{"compound": "(11-20)-oriented NiCo2Si6 surface", "space_group": "P-3m1, trigonal", "system": "3.8 Å film", "method": "r²SCAN+rVV10", "workfunction [eV]": 4.8}
{"compound": "TaSi2", "system": "(0001) surface slab, about 9 Å thick, with Hf for the outermost Ta", "method": "PBE", "workfunction [eV]": 3.5}
{"compound": "(111)-oriented NiSi2 surface", "space_group": "Fm-3m, cubic", "system": "18.7 Å film", "method": "WC", "workfunction [eV]": 4.6, "lab value": "NiSi2 (Fm-3m): work function = 5.03 eV"}
{"compound": "(010)-oriented WTaC2 surface", "space_group": "C2/m, monoclinic", "system": "7.8 Å film", "method": "PBE", "workfunction [eV]": 4.4}